Calculated properties

thermal ALD of Rh on Rh(111) from RhH(PF3)4, then CH3OH, doses: 10 Pa for 2 s then 100 Pa for 10 s, with 5 s purges; a mean-field microkinetic model on r²SCAN+rVV10//rev-vdW-DF2 (worse than guessing on published processes) (remark: this model missed its lab check; the slab's lower magnetic state isn't used; unlimited, CVD-like growth from an endless supply of gas, with solid Rh2P favoured; the precursor alone deposits more if its residues can form a compound; not yet steady); net Rh growth per cycle (300 °C) 0.27 atoms/nm²; net Rh growth per cycle (400 °C) 0.25 atoms/nm²